## zincblende aluminium arsenide, Sᵢ migration, net charge 0
RPA+ on r2SCAN's orbitals results
migration barrier (in all three dimensions): 0.90 eV

## α-quartz silicon(IV) oxide, N–Cu complex (N_O–Cuᵢ)
HSE06 hybrid DFT results
metastable transition level above valence band (0/-1): 7.44 eV
metastable transition level below conduction band (0/-1): 0.34 eV